SG4 gives Sn3Ge3Se2S2Te2 [Cm, #8] (remark: doubtful: it includes the strain energy of another functional's geometry) an energy of mixing from Sn3Ge3Se4Te2 and Sn3Ge3S4Te2 in the Cm structure of -1.084 meV/atom.